With DFT-HSE06, we obtain for ZnCdGe$_{2}$P$_{4}$ [I-4] a formation enthalpy of -0.21 eV per atom.
With HSE06+D3, we obtain for Ga2SbSeBr [Cmc21] a formation enthalpy of -0.50 eV per atom.